DFT results

| formula | case | functional | remark | core-level Hf 4f7/2 binding-energy shift (relative to the substrate's own line) [eV] |
|---|---|---|---|---|
| hydroxylated m-HfO2(-111) with 2.3 terminal OH, 2.3 bridging OH and 2.3 H2O per nm² | surface Hf atom (bonded to 6 O, and to F of the adsorbate; 2.7 Å below the adsorbate-free surface's top heavy atom; one of 2 alike) beside reacted hexafluorobutadiene (split into F (on Hf) and C4F5 (on O)), adsorbate coverage of 0.76 per nm² | HSE06 ΔSCF on r2SCAN+rVV10 geometries | its lab check passed, but had no case like this; other products may be lower; less sure for a transition metal in a compound | 0.12 |